Computed values

According to RPBE on rescaled r2SCAN geometries, Ru2Al3 (I4/mmm, no. 139) has a bulk density of states at the Fermi energy of 0.265 states/(eV atom).